DFT results

crystal & space group & system & method & remark & result \\
\hline
Pb$_3$C$_2$Ge & P3m1 & (11$\bar{2}$0) surface plane, 7.8 Å film & MACE-MPA-0 (machine-learned potential) & - & surface energy 0.44 J/m² \\
ordered TiSi$_{0.5}$Ge$_{1.5}$ & P2/c & - & PBE & doubtful: it includes the strain energy of another functional's geometry & formation energy -0.43 eV per atom \\
Mg$_2$ZnAs$_2$P$_4$ & P$\bar{4}$2m & - & PET-MAD-S 1.6 (machine-learned potential) & - & volume 21.3 Å³ per atom \\
Lu3AlO6 & R-3 & - & PBEsol & - & elastic constant C33 227.9 GPa; elastic constant C44 72.05 GPa; Poisson's ratio (Hill average) 0.306; longitudinal speed of sound in a polycrystal 5.591 km/s; transverse speed of sound in a polycrystal 2.956 km/s; elastic Debye temperature 426.6 K \\
Al$_8$C$_3$Si$_3$ & P$\bar{1}$ & neutral Al vacancy defect (site 1 of 4), 28-atom cell, from the pure elements & PET-OMAD-S (machine-learned potential) & - & formation energy 0.92 eV \\
ordered W$_{0.5}$Mo$_{0.5}$Ge & - & (10$\bar{1}$0)-cut slab, about 8 Å thick, with Si for the outermost Ge & PBE & - & density of states within about 0.2 eV of the Fermi level 0.704 states/eV per atom \\
Sn$_2$GeSi$_9$ & Cm & - & PBEsol & - & longitudinal speed of sound in a polycrystal 6.485 km/s; transverse speed of sound in a polycrystal 3.820 km/s; elastic Debye temperature 447.4 K \\
Ga5As2Sb3 & - & (100) film, about 8 Å thick ({110} on the underlying cubic axes) & r²SCAN+rVV10 & - & ionization energy 4.92 eV \\
Ga$_5$AlN$_6$ & Cm & neutral N vacancy defect (site 6 of 6), 24-atom cell & PBEsol & - & mean outward shift of the defect site's first shell of neighbours -0.069 Å; largest shift of a host atom 0.092 Å \\
HgCdSTe & P3m1 & (11$\bar{2}$0) surface plane, 6.5 Å film & WC & - & calculated band gap 1.71 eV \\
cadmium(II) telluride & - & Bi incorporated on the Te sublattice, 1 in 16 & rVV10 & doubtful & net spin moment of the cell 0.004 μB; largest spin moment on one atom 0.000 μB \\
BaClBr & P4/nmm & (100) surface plane, 12.3 Å film & PBE0@PBE & - & calculated smallest direct gap 6.720 eV \\
HfTaC2 & R-3m & (11-20) surface, 4.8 Å film & r²SCAN & - & surface energy 3.86 J/m² \\
ordered Mg$_{0.5}$Zn$_{0.5}$Se & P3m1 & - & PET-OMAD-S (machine-learned potential) & without LO-TO splitting & highest zone-center phonon 288 cm⁻¹ \\
InGaAlN$_3$ & P2$_1$ & (100) surface plane, 9.8 Å film & PBEsol & - & mean distance to the nearest neighbour 1.908 Å; distance between the film's outermost nuclei 8.239 Å; shortest distance between two atoms 1.797 Å \\
MgGaAlO$_4$ & Imma & neutral O vacancy defect (next to 1 Al, 2 Ga and 1 Mg), 28-atom cell & HSE06@PBE & - & calculated widest gap near the Fermi level 2.975 eV; calculated gap between filled and empty levels 2.975 eV \\
CuPt-ordered In2PAs & R3m & - & PET-OMat-S (machine-learned potential) & - & volume 28.0 Å³ per atom \\
Cu & - & (110) film, about 9 Å thick, with Ni for the outermost Cu & PBEsol & - & calculated band gap 0.00 eV \\
NiAsP & Pca2$_1$ & (010) surface plane, 16.7 Å film & LDA & doubtful & density of states within about 0.2 eV of the Fermi level 0.174 states/eV per atom \\
GaAl5As6 & C2/m & (100) surface, 6.7 Å film & PBE & - & mean distance to the nearest neighbour 2.575 Å; distance between the film's outermost nuclei 5.064 Å; shortest distance between two atoms 2.498 Å \\
dihafnium sulfide & P6$_3$/mmc & (10$\bar{1}$0) surface plane, 5.9 Å film & PET-OMat-S (machine-learned potential) & - & surface energy 1.86 J/m² \\
delta-WN & P-6m2 & (11-20) surface, 7.2 Å film & LDA & - & density of states within about 0.2 eV of the Fermi level 0.629 states/eV per atom \\
Ge3N4 & P31c & neutral N vacancy (site 3 of 4), 28-atom cell & r²SCAN & - & mean outward shift of the defect site's first shell of neighbours -0.097 Å; largest shift of a host atom 0.200 Å \\
MnSb$_2$Se$_4$ & P$\bar{1}$ & neutral Mn vacancy defect (site 2 of 2), 28-atom cell & rVV10 & not the ground state & mean outward shift of the defect site's first shell of neighbours 0.013 Å; largest shift of a host atom 0.237 Å \\